Computed values

Formula	Space group	System	Functional	Result
Ag6VF12	R-3	(10-11) surface, ending in AgF2 over Ag	DFT-r2SCAN	local moment on the vanadium atoms nearest the surface 0.41 μ_B
CrF4	C2/c	(310) surface, ending in F over half a plane of F, F, half a plane of F, F, F, Cr2F, 2 F, half a plane of F, F, 2 Cr, 3 F, half a plane of F and F	r2SCAN+U+rVV10	local moment on the chromium atoms nearest the surface 1.55 μ_B
Sr(N3)2	Fddd	(011) surface, ending in N over N, N and Sr, from the bulk band edges	DFT-r2SCAN	electron affinity (EA) 2.56 eV
orthorhombic SrPdSb₂	Cmcm, orthorhombic	(131) surface, Pd-terminated, with Sb beneath	r2SCAN+rVV10	work function φ 4.03 eV